{"compound": "ordered HgS0.25Se0.25Te0.5", "space_group": "#25", "method": "DFT (PBE)", "lattice constant a [Å]": 4.123, "lattice constant b [Å]": 6.018, "lattice constant c [Å]": 8.414, "density [g/cm³]": 9.295, "mean distance to the nearest neighbour [Å]": 2.857}
{"compound": "ordered NbSeS0.5Te0.5", "system": "two-dimensional structure", "method": "DFT (PBEsol)", "lattice constant a [Å]": 3.427, "lattice constant b [Å]": 5.984, "mean distance to the nearest neighbour [Å]": 2.542, "height between the outermost atoms [Å]": 3.479, "shortest distance from Nb to its first shell of neighbours [Å]": 2.428, "longest distance from Nb to its first shell of neighbours [Å]": 2.801}